First-principles data

Si_Ni in a-Ni$_{60}$Nb$_{40}$, average over sites
functional: r²SCAN
remark: not checked against measurements; a learned potential made the glass; only 2 sites gave a value; sites were chosen for an easy hop of the host's atom
binding energy to a neighbouring Ni vacancy (positive if they attract): 0.03 eV
barrier to hop into a neighbouring Ni vacancy: 0.24 eV

the gas-phase ligand exchange GeH4 + Al(C2H5)3 → GeH3CH2CH3 + AlH(C2H5)2
functional: transition-state theory with Eckart tunneling on r2SCAN-D4//ωB97X-D3(BJ)
remark: not checked against measurements
log10 of the rate constant in cm³ molecule⁻¹ s⁻¹ (100 °C, high-pressure limit): -28.0
log10 of the rate constant in cm³ molecule⁻¹ s⁻¹ (200 °C, high-pressure limit): -25.0
log10 of the rate constant in cm³ molecule⁻¹ s⁻¹ (300 °C, high-pressure limit): -23.1
log10 of the rate constant in cm³ molecule⁻¹ s⁻¹ (400 °C, high-pressure limit): -21.7

the gas-phase abstraction VCl4 + CH3 → VCl3 + CH3Cl
functional: PBE0-D3(BJ)//ωB97X-D3(BJ)
remark: the same calculation in ωB97M-V missed its lab check on activation energies
activation enthalpy at 298 K (from separated reactants, triplet path): -2.3 kJ/mol

rocksalt-structured AlN with 12.5% of its cation sites taken by Ga and 12.5% by La, unstressed, disorder represented by a single Al$_{36}$Ga$_{6}$La$_{6}$N$_{48}$ quasirandom cell
functional: HSE06 on r2SCAN+rVV10 geometries
remark: this method missed its lab check
calculated band gap (counting any defect levels): 3.09 eV

sapphire (Al$_{2}$O$_{3}$), oxygen self-interstitial paired with aluminum-site hafnium, charge +1, atom: O with 1 O at 1.43 Å and 3 Al at 1.87 to 1.99 Å, bonded to the defect's own O
functional: r2SCAN ΔSCF
remark: such values missed their lab check
core-level O 1s binding-energy shift (relative to the perfect crystal): 2.81 eV
initial-state part of the O 1s shift (relative to the perfect crystal): 3.12 eV
final-state (screening) part of the O 1s shift (relative to the perfect crystal): -0.31 eV

elementary step Co(CO)$_{3}$(NO)* → Co(CO)$_{3}$* + NO* over the Al/Co termination of CoAl(110) after deposition of 14.3 Al atoms per nm², supercell area of 0.91 nm²
functional: harmonic transition-state theory on optB88-vdW//rev-vdW-DF2
remark: the same calculation in rev-vdW-DF2 missed its lab check on clean surfaces' barriers; the surface itself rearranges; only an estimate, as no saddle converged; may be too fast, as any rise to the separated fragments isn't counted
log10 of the reaction probability per collision from the gas (300 °C): 0.0

SiCl2N(C(CH3)(NCH(CH3)2))(CH(CH3)2) adsorbed on Ni/Si-terminated NiSi(010) (axes b < a < c)
functional: RPBE//rev-vdW-DF2
remark: the same calculation in rev-vdW-DF2 missed its lab check; may include a sideways shift of the top layer, which this method favours
formation energy (against CH4(g), NH3(g), SiH4(g), HCl(g) and H2(g)): 7.14 eV

sublimation Dy2(C7H11O4)6(s) → Dy2(C7H11O4)6(g) (C7H11O4 has SMILES CCOC(=O)C=C([O-])OCC), crystal of discrete molecules packed in P$\bar{1}$, 2 f.u. in the primitive cell
functional: rev-vdW-DF2
remark: this method missed its lab check on differences between like compounds; a free molecule wasn't fully relaxed; this functional's sublimation energies depend on the pseudopotentials
static sublimation energy (no vibrations): 254.4 kJ/mol
sublimation enthalpy at 298 K (estimated as the static energy minus 2RT): 249.4 kJ/mol
energy to separate the crystal into unrelaxed molecules: 285.1 kJ/mol
energy change of a free molecule on relaxing from its shape in the crystal: -30.7 kJ/mol

sixfold-coordinated site on the α-AlF$_{3}$ (01$\bar{1}$2) surface, top Al atom (originally bonded to 6 F) carrying 2 OiPr (the surface has 2 F fewer), 1.92 nm² supercell
functional: r2SCAN+rVV10
remark: a state may be metastable
Bader charge of the Al atom: 2.64 e
total Bader charge of the ligands: -1.61 e
outward displacement of the Al atom: 0.05 Å
length of the Al atom's shortest bond to the surface: 1.86 Å
number of the Al atom's remaining bonds to the surface: 4

ordered Hf$_{0.5}$Zr$_{0.5}$O$_{2}$ (space group Pc), oxygen vacancy paired with hafnium-site lanthanum, polar orthorhombic phase, Hf and Zr in alternate (001) planes, charge 0, spin 1/2, on the O site with 2 Hf and 1 Zr at a mean 2.11 Å, about C1 symmetry, nucleus: O with 2 Hf at 2.08 to 2.33 Å and 2 Zr at 2.17 to 2.23 Å, 2.23 Å from the atom with the most spin
functional: HSE06
principal ¹⁷O hyperfine value (smallest in size): -9.23 MHz
principal ¹⁷O hyperfine value (middle in size): -9.44 MHz
principal ¹⁷O hyperfine value (largest in size): -23.9 MHz
core-polarization part of the isotropic ¹⁷O hyperfine coupling: 3.09 MHz

amorphous oxide with a metal composition of In:Ga:Zn = 2:1:3, O atom (of a hydroxyl; neighbours Zn at 2.12 Å (which has 4 O), In at 2.24 Å (6 O), In at 2.26 Å (5 O); H at 1.006 Å; 1.01 Å from the defect) at interstitial H (charge -1; as a hydroxyl; nearest metals Zn at 2.6 Å, Zn at 2.6 Å, In at 2.6 Å, In at 2.8 Å and In at 2.8 Å)
functional: LAK ΔSCF on r2SCAN geometries
remark: a learned potential made the glass; it may ionize in a larger cell; metals trap two of the electrons, and in HSE06 such forms are almost never as stable as charge +1; includes a lasting rearrangement of the glass; without the cell's charged background, about 0.2 eV higher per unit of positive charge
core-level O 1s binding-energy shift (relative to its element's mean in the defect-free film): 0.74 eV

alpha-quartz SiO$_{2}$ (space group P3$_{2}$21), oxygen vacancy paired with silicon-site magnesium, M$_{tot}$ = 0 μ_B at q = 0, M$_{tot}$ = 1 μ_B at q = -1, metastable state at q = -1
functional: HSE06
remark: other motions may carry the capture; one vibration describes it poorly; from an extrapolated curve; such barriers missed their lab check, and real ones can be far lower
Marcus capture barrier (hole capture at charge -1): 0.39 eV

RuTi intermetallic (space group Pm$\bar{3}$m), magnesium diffusion by exchange with a vacancy, substitutional on the Ru site, paired with V_Ru
functional: r²SCAN
remark: this method missed its lab check; an upper bound
activation energy of diffusion at a fixed vacancy concentration: 4.23 eV

slab of Ge(111) whose top-layer atoms are each capped with one H, etch step (*Ge)GeH2(OH) + HCl(g) → *GeH + GeH2Cl(OH)(g) (HCl breaking the last Ge-Ge back bond), cell area 1.25 nm²
functional: HSE06-D3(BJ)//r2SCAN+rVV10 with a CCSD(T) cluster correction
remark: r2SCAN+rVV10 missed its lab check on barriers
activation barrier (from the adsorbed state): 1.89 eV
transition-state energy (relative to the separated reactants): 1.54 eV
reverse barrier (from the adsorbed products): 1.91 eV

isolated neutral Re–Ir atom pair, lowest-energy state found, zero impact parameter, as a function of c.m. collision energy
functional: scalar-relativistic PBE0
remark: not checked against measurements; lacks spin-orbit coupling, which matters here
distance of closest approach (at 1 eV): 1.776 Å
distance of closest approach (at 3 eV): 1.717 Å
distance of closest approach (at 10 eV): 1.597 Å
distance of closest approach (at 30 eV): 1.432 Å
distance of closest approach (at 100 eV): 1.211 Å

the aqueous oxidation of the Si-Si bond of Si(OH)3-SiH2SiH3 (a cluster model of silicon) by peracetic acid, 3 further explicit waters, etchant at 1 mol/L, multistep oxidation
functional: LC-ωPBE-D3(BJ)/SMD//B3LYP-D4
remark: this method missed its lab check
Gibbs energy of the reactant complex relative to the separated reactants (25 °C): 13.2 kJ/mol
Gibbs energy of the first transition state relative to the separated reactants (Si-O forms and H transfer, 25 °C): 65.8 kJ/mol
Gibbs energy of the intermediate relative to the separated reactants (adduct, 25 °C): 66.1 kJ/mol
Gibbs energy of the second transition state relative to the separated reactants (Si-O forms, Si-Si breaks and O-O breaks, 25 °C): 90.0 kJ/mol
Gibbs energy of the product complex relative to the separated reactants (25 °C): -513.7 kJ/mol

ordered Mg$_{0.125}$Zn$_{0.875}$Se (space group F$\bar{4}$3m), zinc-site potassium, ordered alloy, 4b site with 4 Se nearest neighbors at an average distance of 2.47 Å, under the growth conditions most favorable for the defect, Δμ_K = -2.18 eV and Δμ_Zn = -1.56 eV relative to the elemental phases
functional: r2SCAN with HSE06 band edges + a polaron self-interaction correction
remark: not converged with the cell's size; not checked against measurements
formation energy with Fermi level at valence band top (charge 0): 2.25 eV

wurtzite Zn0.67Mg0.33O with Ga on 8.33% of the cation sites and compensating vacancies on 4.17% of the cation sites, stress-free, one quasi-random Zn26Mg16Ga4O48 cell, uniform polarization reversal through the layered hexagonal structure
functional: r2SCAN+rVV10
volume per cation site (at the transition state): 22.72 Å³
c/a ratio (at the transition state): 1.424
calculated band gap (at the transition state): 1.89 eV

cleavage of the Ga–N bond by aqueous HF$_{2}$⁻ in the Ga(NH$_{2}$)$_{2}$(NH$_{3}$)-NHGa(NH$_{2}$)$_{2}$(NH$_{3}$) cluster model of GaN, explicit solvation by 3 further H2O, 1 mol dm⁻³ etchant, mechanism in which the metal first coordinates the new ligand
functional: ωB97M-V/C-PCM//B3LYP-D4
remark: this method missed its lab check; the metal has fewer neighbors than in many solids, so may react far more easily than its film; the metal may hold too few waters; ωB97M-V's barriers on metals are below measured ones; forms with a further bridge, which can be much lower, were left out
Gibbs energy barrier at 25 °C (largest rise from the reactants or any minimum reached first): 51.4 kJ/mol
log10 of the Eyring rate per bond in s⁻¹ (25 °C, 1 mol/L of etchant): 3.8

baddeleyite (ZrO$_{2}$), zirconium-site antimony, M$_{tot}$ = 0 μ_B at q = +1, M$_{tot}$ = 1 μ_B at q = 0
functional: HSE06
remark: one charge is never the lowest (negative U)
mass-weighted displacement ΔQ between the charge states (+1/0): 2.59 amu^½ Å
largest displacement of an atom between the charge states (+1/0): 0.30 Å

4H-SiC, hydrogen interstitial defect, 4H polytype, charge state -1
functional: r2SCAN + T-matrix
remark: not checked against measurements; the defect's scattering is probably a little low; a charged defect's resonance can depend on the cell's size
lowest resonant phonon-scattering frequency (sharp or broad, from the scattering phase shifts): 7.3 THz

t-ZrO$_{2}$ (101) slab in vacuum (P42/nmc, 6 cation layers), indices referred to a 3.6 × 3.6 × 5.2 Å cell, clean surfaces, 1 Be substituting for Zr and 1 O vacancy per 45 Å² surface cell, dopants in the second cation layer from the surface
functional: LDA on r2SCAN+rVV10 geometries
remark: the same calculation in r2SCAN+rVV10 missed its lab check; the doped film is only metastable; the doped film is only metastable with the dopants in the middle
segregation energy from the film's middle (negative if favorable): -1.105 eV per Be

beta-Ga$_{2}$O$_{3}$, oxygen-site sulfur, charge +1, spin 1/2, on the O site with 3 Ga at a mean 1.91 Å, about C1 symmetry, nucleus: S with 3 Ga at 2.22 to 2.46 Å and 1 O at 2.54 Å, part of the defect and with the most spin
functional: PBEsol on HSE06 geometries
remark: this charge is never the stable one; the isotropic part lacks core polarization
isotropic ³³S hyperfine coupling a: 58.9 MHz
axial ³³S hyperfine coupling b (A∥ = a + 2b): 49.5 MHz

HCOOH* → COOH* + H* on Ru(10$\bar{1}$5) with 2.2 trimethylenemethane units per nm² preadsorbed, 1.35 nm² cell, tmm: trimethylenemethane
functional: r2SCAN+rVV10//rev-vdW-DF2
remark: the same calculation in rev-vdW-DF2 missed its lab check on clean surfaces' barriers; the layer has a lower arrangement that the search missed; the barrier may be too high, as the path starts above the reactants' lowest state; counts from the reactant's rearranged layer; the top may be too high, as its layer is in a higher form than the reactant's; the search may have missed a lower arrangement of the layer; any barrier to entering the layer is left out
energy of the transition state relative to the gas-phase reactant: -0.94 eV